Q: What does DFT (PBE) give for Ga₇P₄Sb₃ (space group Cm) (Cm ordering, 48% unlike pairs)?
A: The E_rel (reference: Cm ordering, 52% unlike pairs) is -3.203 meV/atom.